{"formula": "Pd4Ga3Sn", "sg": "P2_1", "xc": "DFT (PBEsol)", "shear modulus [GPa]": 55, "Young's modulus [GPa]": 146}
{"formula": "TaNb2Ga2C2", "sg": "P-3m1", "xc": "DFT (r2SCAN)", "net spin moment [Bohr magnetons per atom]": 0.00}
{"formula": "Tb4O4(O2)Cl2", "sg": "R-3m", "xc": "hybrid DFT (HSE06)", "remark": "4f levels left out", "calculated bandgap energy [eV]": 4.87}
{"formula": "LaNi4Sn2", "sg": "I4/mcm", "case": "interstitial C", "xc": "DFT (r2SCAN)", "binding energy Eb of one inserted C atom [eV]": -1.68, "ΔV on adding one C atom [Å³]": 11.6, "total magnetic moment of the cell with one extra C atom relative to the pristine cell [μ_B]": 0.00}